First-principles data

tetragonal Sr<sub>3</sub>AsClBr<sub>2</sub> (space group P4/mmm) | LDA | volume: 31.7 Å³ per atom
WNi7 (space group P-6m2), +1.5% uniaxial strain along [1-100] | PET-OMat-S (machine-learned potential) | volume: 11.4 Å³ per atom